Compound	Symmetry	Case	Functional	Workfunction [eV]
Rh$_{4}$Mg$_{4}$Ca$_{5}$	I4/m, tetragonal	(100)-oriented surface, terminated by a half layer of Ca, with Rh beneath	r2SCAN	3.13
Ca3Y3ScS8	R-3m	(10-11) surface, ending in half a plane of S over CaY2, 4 S and Ca2YSc	r2SCAN	4.31